Computed values

crystal	space group	theory	enthalpy of formation [eV/atom]
Ba7Ta6O21 (barium tantalum oxide)	P63mc	r2SCAN	-3.2
Ag4Zn2Br3Cl5	P-43m	r2SCAN	-0.8
Gd2Co2I (gadolinium cobalt iodide)	P63/mmc	r2SCAN	-0.6
AgAuIn2Te4 (silver gold indium telluride)	I-42m	r2SCAN+rVV10	-0.3